DFT results

Calculations on S on O's site next to interstitial H in monoclinic HfO2 in P21/c with r²SCAN (remark: S_O–H_i(+7) is lower with its parts further apart; S_O–H_i(+7) may not be converged; a level of S_O–H_i may be missing) yield a metastable transition level above valence band (+7/+6) of 0.49 eV.